Calculated properties

| crystal | symmetry | theory | computed Eg [eV] |
|---|---|---|---|
| Cs₆AgCl₅ | No. 12 | hybrid DFT (HSE06) | 3.18 |
| SnGe₂Si | No. 122 | GW (G0W0@r2SCAN) | 1.02 |
| RbEuMo₂O₈ | No. 126 | hybrid DFT (HSE06) | 3.10 |
| Ca2Ag3In2 | C2/m | DFT (r2SCAN) | 0.00 |
| TaNi₂TeSe | No. 62 | hybrid DFT (HSE06) | 0.00 |
| KIn₂UCl₈ | No. 10 | hybrid DFT (HSE06) | 1.14 |
| Mg4ZrAg | P4/mmm | DFT (r2SCAN) | 0.00 |
| FeAt₂ | No. 72 | hybrid DFT (HSE06) | 1.83 |